- scandium tantalum nitride (Sc₂TaN₃) [#62]: DFT-r2SCAN Vzz(Ta) 7.74 ×10²¹ V/m², EFG asymmetry (Ta) 0.98, Ta NQCC (absolute value) 593 MHz, frequency of the uppermost Ta NQR line 114 MHz